First-principles data

Mo_{i} in GeSi3 (P-4m2) (ordered alloy) was studied in r2SCAN (remark: may be far off, from a poor partition), where its Bader charge of the Mo atom in charge state 0 equals 0.18 e.

Within r2SCAN, Mo on Al's site in GaAl3P4 (P-43m) (an ordered alloy) is found to have a Bader charge of the Mo atom in charge state +1 of 1.09 e and a Bader charge of the Mo atom in charge state -1 of 0.80 e.